First-principles data

Within optB88-vdW, Rb3Cl2Br [P-3m1] is found to have an electron effective mass of 0.34 m0.

Within WC, GaBP2 [P-4m2] (remark: doubtful: the gap is so narrow that the bands may be inverted) is found to have an electron effective mass of 0.25 m0.

Within PW91, rock-salt MgSe [Fm-3m] is found to have an electron effective mass of 0.29 m0.

ZrSiC2 [P3m1] was studied in DFT (r2SCAN) (remark: doubtful), where its electron effective mass equals 0.76 m0.

MoSeTe [P6_3mc] was studied in DFT (r2SCAN), where its electron effective mass equals 0.50 m0.

Within DFT (PBE), CdZnSSe [P3m1] is found to have an electron effective mass of 0.10 m0.

Mg2TiSiO6 [R3] was studied in DFT (r2SCAN), where its electron effective mass equals 2.36 m0.

In2O3 [C2/m] (-2% isotropic strain within the (100) plane) was studied in r2SCAN+D4, where its electron effective mass equals 0.19 m0. Measurements on unstrained In2O3 (Ia-3) find an electron mass of 0.3 m_e (crystalline).

ordered Hf0.6Zr0.4O2 [I4/mmm] was studied in DFT (r2SCAN), where its electron effective mass equals 1.05 m0.

Within DFT-LDA, LiAlC2O6 [R-3] is found to have an electron effective mass of 1.06 m0.

Within DFT (PBEsol), SiGeN2O [P2_1] (+2% isotropic strain within the (100) plane) is found to have an electron effective mass of 0.41 m0.

BaSr2MgGe2O8 [P-3m1] was studied in PBE+D3(BJ), where its electron effective mass equals 0.38 m0.

Within WC, Y2HfTiO7 [C2/m] (C2/m-ordered, unlike-pair fraction 100%) (remark: doubtful) is found to have an electron effective mass of 2.75 m0.

Pb4NF4Cl [Cm] was studied in DFT-LDA, where its electron effective mass equals 0.68 m0.

GaAlS3 [Cc] (+0.75% isotropic strain within the (001) plane) was studied in DFT (PBE), where its electron effective mass equals 0.40 m0.

Within DFT (PBE), Hf2ZrTiO8 [I-42m] ([100] axis strained uniaxially by +1.6%) is found to have an electron effective mass of 2.72 m0.

A sheet of Ge2S3Se (on the lattice of Sn2S3Se) was studied in GLLB-SC (remark: doubtful), where its electron effective mass equals 0.38 m0.

Within DFT (r2SCAN), ordered WS1.25Se0.75 [Pm] (remark: doubtful) is found to have an electron effective mass of 0.76 m0.

hexagonal WO3 [P6/mmm] ([11-20] axis strained uniaxially by -0.5%) was studied in DFT (PBE), where its electron effective mass equals 0.26 m0. Experimentally, unstrained WO3 (P21/c) has an electron mass of 0.9 m_e (298 K, approximate value).

zinc blende CdS [F-43m] was studied in TPSS, where its electron effective mass equals 0.13 m0. As measured, CdS (P63mc) has an electron mass of 0.21 m_e (average weighted mass).

AuLiBrI [P3m1] was studied in PBE+D3(BJ), where its electron effective mass equals 0.20 m0.

rhombohedral double perovskite Ba2BiTaO6 (-3% isotropic strain within the (0001) plane) was studied in DFT (r2SCAN), where its electron effective mass equals 0.53 m0.

ordered In0.5Al0.5Sb [P-4m2] ([001]–[110] shear strain: +1.5%) was studied in DFT-LDA, where its electron effective mass equals 0.04 m0.

Within optB88-vdW, GeZrN2 [R-3m] (remark: doubtful: the gap is so narrow that the bands may be inverted) is found to have an electron effective mass of 0.69 m0.